Compound, Symmetry, Case, Theory, Remark, Energy relative to the Fm-3m order [meV/atom]
tetragonal sodium scandium ruthenium oxide Na2ScRuO6, P4/mmm, "ordered, space group P4/mmm, 33% unlike pairs", PET-OMat-S (machine-learned potential), -, 147.7
MgPd2Zn, P4/mmm, P4/mmm order with 67% unlike pairs, MS0, doubtful: it includes the strain energy of another functional's geometry, -15.92
tetragonal Sc2RuAu intermetallic, P4/mmm, -, r²SCAN, doubtful, -72.17
tetragonal platinum copper antimonide Pt6CuSb, P4/mmm, "ordered, space group P4/mmm, 33% unlike pairs", MACE-MPA-0 (machine-learned potential), -, -3.040
tetragonal TaTiW2 intermetallic, P4/mmm, -, RPA@r2SCAN, -, 19.85
HfAgF6, P4/mmm, P4/mmm order with 67% unlike pairs, PBEsol, -, -25.54
Ba2InBiO6, P4/mmm, P4/mmm order with 33% unlike pairs, PBEsol, -, 25.24
K2ZrTaN6, P4/mmm, P4/mmm order with 33% unlike pairs, HSE06, doubtful: it includes the strain energy of another functional's geometry, 25.14
tetragonal HfScIr2 intermetallic, P4/mmm, -, LDA, doubtful: it includes the strain energy of another functional's geometry, 6.263
tetragonal barium scandium tin oxide Ba2ScSnO6, P4/mmm, "ordered, space group P4/mmm, 33% unlike pairs", PET-OMat-S (machine-learned potential), -, 18.38
tetragonal chromium aluminum fluoride CrAlF6, P4/mmm, "ordered, space group P4/mmm, 33% unlike pairs", SevenNet-0 (machine-learned potential), -, 23.27
RbK2P, Pm-3m, -, r2SCAN+SOC, doubtful: it includes the strain energy of another functional's geometry, 230.2
cubic Ir2ZnAl intermetallic, Pm-3m, -, GAM, -, -3.881
tetragonal YPd2Bi intermetallic, P4/mmm, "ordered, space group P4/mmm, 67% unlike pairs", LDA, doubtful: it includes the strain energy of another functional's geometry, 106.6
TiNiCo6, P4/mmm, P4/mmm order with 33% unlike pairs, WC, doubtful: it includes the strain energy of another functional's geometry, -31.50
tetragonal barium uranium chromium oxide Ba2UCrO6, P4/mmm, "ordered, space group P4/mmm, 67% unlike pairs", HSE06, doubtful: it includes the strain energy of another functional's geometry, 68.90